Computed values

monoclinic zirconia (space group P2_1/c, no. 14), Nb–O defect pair (Nb_Zr–O_i), charge 0, spin 1/2, about C1 symmetry, nucleus: Nb with 7 O at 1.92 to 2.39 Å, part of the defect, 3.72 Å from the atom with the most spin | PBEsol on HSE06 geometries (remark: not checked against measurements; this charge is never the stable one) | quadrupole coupling eQVzz/h of ⁹³Nb: -78.4 MHz